First-principles data

Crystal & Symmetry & Method & Result \\
\hline
Cd4ZnO5 & I4 & r2SCAN shifted to the HSE06 gap & theoretical absorption edge offset above E_g 1.42 eV; energy at which direct absorption first reaches 10 per micrometre 2.99 eV; direct-transition absorption coefficient α(589 nm) 0.00 per μm; photovoltaic efficiency limit of a 0.5 μm film from direct optical transitions 5.2 % \\
MoTi & No. 38 & DFT-r2SCAN & plasma frequency 4.38 eV; √⟨v_F²⟩ 3.56 ×10⁵ m/s; electrical resistivity times electron MFP 10.1 ×10⁻¹⁶ Ω m²; minimum unscreened plasma frequency 3.64 eV; maximum Drude plasma frequency 5.13 eV; ρλ along the most favorable axis 7.74 ×10⁻¹⁶ Ω m² \\
Sr2MgZn2Sn2(PO4)4 & P1 & DFT-r2SCAN & theoretical lowest direct energy gap with spin–orbit effects 2.30 eV \\
PbBrCl & No. 166 & r2SCAN+rVV10 & convex hull distance ΔE_hull 86 meV atom⁻¹; cohesive energy per atom 3.16 eV/atom; theoretical density 5.45 g/cm3; formation energy per atom including spin-orbit coupling -1.092 eV/atom \\
CrZnSF₅ & No. 1 & r2SCAN+U & net magnetic moment μ 0.00 μB/atom \\
HfSc₅P₆ & No. 12 & DFT-r2SCAN & per-atom electron population of the occupied Sc(3d) states 1.8; per-atom electron population of the occupied Hf(5d) states 2.9; per-atom electron population of the occupied P(3p) states 4.0; normalized first moment of the occupied P 3p projected density of states about E_F -3.21 eV \\
La8NiAu2 & C2/m & DFT-r2SCAN & single-crystal elastic constant C11 51.6 GPa; single-crystal elastic constant C12 26.7 GPa; single-crystal elastic constant C13 27.5 GPa; single-crystal elastic constant C22 54.6 GPa; single-crystal elastic constant C23 35.5 GPa; single-crystal elastic constant C33 52.6 GPa \\
Sc₂MnO₄ & No. 227 & r2SCAN+U & dE_g/dP -20.9 meV/GPa; theoretical derivative of the band gap with respect to ln V 3.29 eV; theoretical a_V (lowest direct gap) 3.27 eV; volume scaling exponent of the magnetic moment 0.06; bulk modulus under hydrostatic loading 157 GPa \\